DFT results

formula  symmetry  case  functional  result
monoclinic hafnium oxide  P2<sub>1</sub>/c, #14  N-N pair (N<sub>O</sub>–N<sub>O</sub>), charge +3, spin 1/2, on the O site with 3 Hf at a mean 2.08 Å and the O site with 3 Hf at a mean 2.08 Å, about C1 symmetry, nucleus: O with 4 Hf at 2.14 to 2.24 Å, 2.6 Å from the atom with the most spin  PBEsol on HSE06 geometries  ¹⁷O hyperfine coupling (A<sub>xx</sub> + A<sub>yy</sub> + A<sub>zz</sub>)/3 -2.65 MHz; oxygen-17 anisotropic hyperfine constant b, defined by A∥ = a + 2b -1.58 MHz; C<sub>Q</sub>(¹⁷O) -0.86 MHz; spin-up minus spin-down electron count in the atom's Voronoi cell 0.012 electrons
beta-gallium oxide  -  C-C pair (C<sub>O</sub>–C<sub>O</sub>), charge -1, spin 1/2, on the O site with 3 Ga at a mean 1.87 Å and the O site with 3 Ga at a mean 1.87 Å, about C2h symmetry, nucleus: O with 3 Ga at 1.83 to 1.95 Å, 3.13 Å from the atom with the most spin, mean of 4 alike  HSE06  ¹⁷O hyperfine coupling (A<sub>xx</sub> + A<sub>yy</sub> + A<sub>zz</sub>)/3 -12.8 MHz; oxygen-17 anisotropic hyperfine constant b, defined by A∥ = a + 2b -3.18 MHz; C<sub>Q</sub>(¹⁷O) 6.69 MHz; EFG asymmetry (V<sub>xx</sub> − V<sub>yy</sub>)/V<sub>zz</sub> 0.09; spin-up minus spin-down electron count in the atom's Voronoi cell 0.019 electrons; PAW-sphere s spin population of the atom 0.002 electrons